Compound; Space group; Case; Method; Remark; Density of states within about 0.4 eV of the Fermi level [states/eV per atom]
TiHfCN; R3m; neutral hydrogen interstitial (H_i), 28-atom supercell; PBEsol; -; 0.296
HfZr2TiSi4; Pm; neutral Si vacancy (site 1 of 4), 32-atom cell; r²SCAN; -; 0.442
C15 NbCr2; Fd-3m; W substituting for Cr, 1 in 16; r²SCAN+rVV10; doubtful; 0.916
TaMo; Cmmm; Mn substituting for Mo, 25% Mn; LDA; -; 0.717